DFT results

## tetragonal zirconium titanium tin antimonide (Zr$_{2}$Ti$_{2}$SnSb) [I4mm, #107]
WC results
calculated band gap: 0.0 eV

## rhombohedral Y-Ni-Cu-Zn compound YNiCuZn [R3m, #160]
HISS results
calculated band gap: 0.0 eV

## tetragonal calcium arsenide (Ca$_{2}$As) [I4/mmm, #139]
hybrid DFT (HSE06) results
remark: doubtful
calculated band gap: 0.5 eV

## orthorhombic La-Ru-Cu-Zn compound La$_{2}$RuCuZn$_{4}$ [Amm2, #38]
vdW-DF2 results
calculated band gap: 0.0 eV

## rhombohedral Li$_{2}$RbSbBr$_{6}$ [R-3, #148], +0.8% equibiaxial strain in (0001)
hybrid DFT (HSE06) results
calculated band gap: 3.7 eV

## kesterite ZnAg$_{2}$SiS$_{4}$
hybrid DFT (HSE06) results
calculated band gap: 2.8 eV
lab value: ZnAg2SiS4 (Pc): optical gap 3.28 eV

## LaCoPoO6 [P312]
hybrid DFT (HSE06) results
calculated band gap: 2.9 eV

## MgCd3F8 [Immm]
hybrid DFT (HSE06) results
calculated band gap: 5.5 eV

## orthorhombic potassium thallium selenide (KTlSe$_{3}$) [Cmc2$_{1}$, #36]
evGW@r²SCAN results
calculated band gap: 1.6 eV

## Zr3S5Se [Cm], on the lattice of Sn3S5Se
r²SCAN+D3(BJ) results
calculated band gap: 1.1 eV

## rhombohedral ordered Ga$_{0.6}$Al$_{0.4}$P$_{0.4}$Sb$_{0.6}$ [R3m, #160]
hybrid DFT (HSE06) results
calculated band gap: 0.9 eV

## triclinic gold indium telluride (AuInTe$_{2}$) [P1, #1], -1.6% equibiaxial strain in (001)
DSH results
calculated band gap: 1.6 eV